Computed values

Mn3Ge (Pm-3m), (311) surface, 5.4 Å film
functional: r²SCAN
remark: doubtful
work function: 3.83 eV